Computed values

## a-SiO₂ capped with 2.1 trimethylsiloxy and 2.1 OH groups per nm², C atom (in C5H9N2, which has no bond to the surface; bonded to 3 H and N; C-N 1.45 Å) of reacted 1,3-dimethylimidazol-2-ylidene (turned into C5H9N2 (with H from the slab, with no bond to the surface)), coverage 0.69 × 10¹⁴ cm⁻²
r2SCAN ΔSCF on r2SCAN+rVV10 geometries results
remark: not checked against measurements; one small patch, and a learned potential made the glass; the surface is metastable, as it has a lower form; other products may be lower
core-level C 1s binding-energy shift (relative to C bonded to 3 H and N in gaseous IMe): 0.60 eV
initial-state part of the C 1s shift (relative to C bonded to 3 H and N in gaseous IMe): 1.42 eV
final-state (screening) part of the C 1s shift (relative to C bonded to 3 H and N in gaseous IMe): -0.82 eV

## clean Cu(111) surface, C atom (bonded to 2 C and Co, and to Cu of the surface) of intact adsorbed dicobalt hexacarbonyl tert-butylacetylene, coverage 0.67 × 10¹⁴ cm⁻²
RPBE ΔSCF on r2SCAN+rVV10 geometries results
remark: not checked against measurements; partly dissociated, with a bond stretched by over 18%
core-level C 1s binding-energy shift (relative to C bonded to 2 C and 2 Co in gaseous CCTBA, after adding the adsorbate-free surface's work function): -2.29 eV

## bare hexagonal La2O3(0001), C atom (bonded to H and 2 C, and to La of the surface) of intact adsorbed hexafluoroacetylacetone (enol), coverage 0.83 per nm²
PBEsol ΔSCF on r2SCAN+rVV10 geometries results
remark: not checked against measurements; a little less sure, as it converged slowly
C 1s core-level shift relative to C bonded to H and 2 C in gas-phase Hhfac: -2.81 eV

## bare diamond(100), with symmetric dimers (2×1), C atom (bonded to H and 2 C, and to C of the surface; one of 3 alike) of intact adsorbed pyridine, coverage 0.99 per nm²
HSE06 ΔSCF on r2SCAN+rVV10 geometries results
remark: not checked against measurements
ΔEB(C 1s) vs. C bonded to H and 2 C in pyridine gas, averaged over 3 such atoms: -0.22 eV

## bare MgO (100) substrate, C atom (bonded to 2 H, C and Ga; one of 3 alike) of intact adsorbed GaEt3, coverage 0.71 × 10¹⁴ cm⁻²
HSE06 ΔSCF on r2SCAN+rVV10 geometries results
remark: not checked against measurements
ΔEB(C 1s) vs. C bonded to 2 H, C and Ga in the free GaEt3 molecule: -1.53 eV

## bare W(110), C atom (bonded to H and 2 C, and to W of the surface; C-C 1.45 to 1.46 Å, C-surface W 2.19 Å; one of 2 alike) of intact adsorbed pyridine, coverage 0.88 per nm²
r2SCAN ΔSCF on r2SCAN+rVV10 geometries results
remark: not checked against measurements
core-level C 1s binding-energy shift (relative to C bonded to H and 2 C in gaseous pyridine, the lower in binding energy of 2 such, after adding the adsorbate-free surface's work function): -1.84 eV
initial-state part of the C 1s shift (relative to C bonded to H and 2 C in gaseous pyridine, the lower in binding energy of 2 such, after adding the adsorbate-free surface's work function): 1.04 eV
final-state (screening) part of the C 1s shift (relative to C bonded to H and 2 C in gaseous pyridine, the lower in binding energy of 2 such, after adding the adsorbate-free surface's work function): -2.88 eV

## hydroxylated anatase TiO₂(001) slab with 4.7 terminally bound OH per nm² of surface, C atom (in C7H11NTi; bonded to H, 2 C and Ti; one of 5 alike) of the adsorbed product of the step O-H* + O-Ti(C5H5)(NMe2)2* → (O)2Ti(C5H5)(NMe2)* + HNMe2 (earlier: TiCp(NMe2)3 binds at O-H and loses NMe2 as HNMe2), coverage 0.78 × 10¹⁴ cm⁻²
HSE06 ΔSCF on r2SCAN+rVV10 geometries results
remark: not checked against measurements; the real surface's full reconstruction is left out; the product may have lower forms
core-level C 1s binding-energy shift (relative to C bonded to H, 2 C and Ti in gaseous TiCp(NMe2)3): 0.05 eV

## bare In₀.₅Ga₀.₅As (110) substrate, C atom (bonded to O and 2 C; one of 2 alike) of intact adsorbed acetylacetone (enol), coverage 0.69 × 10¹⁴ cm⁻²
PBEsol ΔSCF on r2SCAN+rVV10 geometries results
remark: not checked against measurements; the alloy is an ordered stand-in; less sure, as electrons probably drifted into a level that the hole pulls down
C 1s XPS chemical shift vs. C bonded to O and 2 C in gaseous acetylacetone, C–O 1.25 Å, C–C 1.43–1.50 Å: -1.24 eV

## amorphous HfO₂ surface with OH at an areal density of 6.7 nm⁻², C atom (bonded to 3 H and N; one of 6 alike) of intact adsorbed Al(NMe2)3, coverage 0.84 × 10¹⁴ cm⁻²
r2SCAN ΔSCF on r2SCAN+rVV10 geometries results
remark: not checked against measurements; one small patch, and a learned potential made the glass; at best metastable, as a reacted form is lower
C 1s CLS (reference: C bonded to 3 H and N in gas-phase Al(N(CH3)2)3): -1.08 eV
initial-state part of the C 1s shift (relative to C bonded to 3 H and N in gaseous Al(NMe2)3): 0.15 eV
final-state (screening) part of the C 1s shift (relative to C bonded to 3 H and N in gaseous Al(NMe2)3): -1.23 eV

## bare InP(110), C atom (bonded to H, 2 C and Hf; one of 5 alike) of intact adsorbed HfCp(NMe2)3, coverage 0.68 per nm²
PBEsol ΔSCF on r2SCAN+rVV10 geometries results
remark: not checked against measurements
BE(C 1s) − BE(C 1s of C bonded to H, 2 C and Hf in gaseous HfCp(NMe2)3): 0.16 eV

## clean Mo(110) surface, C atom (bonded to 3 H and N) of intact adsorbed HNEtMe, coverage 0.89 × 10¹⁴ cm⁻²
r2SCAN ΔSCF on r2SCAN+rVV10 geometries results
remark: not checked against measurements
core-level C 1s binding-energy shift (relative to C bonded to 3 H and N in gaseous HNEtMe, after adding the adsorbate-free surface's work function): -0.82 eV
initial-state part of the C 1s shift (relative to C bonded to 3 H and N in gaseous HNEtMe, after adding the adsorbate-free surface's work function): 1.65 eV
final-state (screening) part of the C 1s shift (relative to C bonded to 3 H and N in gaseous HNEtMe, after adding the adsorbate-free surface's work function): -2.47 eV

## fluorinated (111) surface of cubic bixbyite Y₂O₃ with 3.1 bridging F atoms per nm², C atom (in C3H9Si; bonded to 3 H and Si; C-Si 1.87 Å; one of 2 alike) of reacted SiMe3Cl (split into C3H9Si (on O) and Cl (on Y)), coverage 0.52 × 10¹⁴ cm⁻²
HSE06 ΔSCF on r2SCAN+rVV10 geometries results
remark: not checked against measurements; other products may be lower
ΔEB(C 1s) relative to C bound to one Si and 3 H in gaseous (CH3)3SiCl: -0.73 eV

## bare Ru(0001), C atom (bonded to H and 2 C, and to Ru of the surface; C-C 1.44 to 1.48 Å, C-surface Ru 2.17 Å; one of 2 alike) of intact adsorbed Mo(C6H6)2, coverage 0.99 per nm²
r2SCAN ΔSCF on r2SCAN+rVV10 geometries results
remark: not checked against measurements; partly dissociated, with a bond stretched by over 18%; at best metastable, as a reacted form is lower
core-level C 1s binding-energy shift (relative to C bonded to H, 2 C and Mo in gaseous Mo(C6H6)2, after adding the adsorbate-free surface's work function): -1.08 eV
initial-state part of the C 1s shift (relative to C bonded to H, 2 C and Mo in gaseous Mo(C6H6)2, after adding the adsorbate-free surface's work function): 1.30 eV
final-state (screening) part of the C 1s shift (relative to C bonded to H, 2 C and Mo in gaseous Mo(C6H6)2, after adding the adsorbate-free surface's work function): -2.38 eV

## (101̄0) surface of GaN with one NH₂ group bound to each outermost gallium atom and one hydrogen atom to each outermost nitrogen atom, C atom (in C6H18HfN3; bonded to 3 H and N; one of 6 alike) of the adsorbed product of the step N-H* + Hf(NMe2)4 → N-Hf(NMe2)3* + HNMe2, coverage 1.01 × 10¹⁴ cm⁻²
HSE06 ΔSCF on r2SCAN+rVV10 geometries results
remark: not checked against measurements; the product may have lower forms
core-level C 1s binding-energy shift relative to C bonded to 3 H and N in gaseous Hf(NMe2)4, a mean over 8 such atoms: -1.51 eV

## chlorine-passivated α-Al₂O₃(0001), 5.1 terminal Cl + 5.1 bridging OH per nm², C atom (in C4H10AlO; bonded to 3 H and C; 0.6 Å above the adsorbate-free surface's top heavy atom) of the adsorbed product of the step O-H* + AlMe2(OiPr) → O-AlMe(OiPr)* + CH4, coverage 0.73 × 10¹⁴ cm⁻²
PBEsol ΔSCF on r2SCAN+rVV10 geometries results
remark: not checked against measurements; the product may have lower forms
C 1s XPS chemical shift vs. C bonded to 3 H and one C in gaseous Me2Al(OiPr): 0.65 eV

## clean Pt(111) surface, C atom (in CO; bonded to O, and to 3 Pt of the surface) of the adsorbed product of the step CCTBA → CO* + C11H10Co2O5* (CCTBA dissociates at its Co-C bond), coverage 0.94 × 10¹⁴ cm⁻²
RPBE ΔSCF on r2SCAN+rVV10 geometries results
remark: not checked against measurements; the program warned about the relaxation's electronic state; the product may have lower forms
core-level C 1s binding-energy shift (relative to C bonded to O and Co in gaseous CCTBA, a mean over 6 such atoms, after adding the adsorbate-free surface's work function): -1.68 eV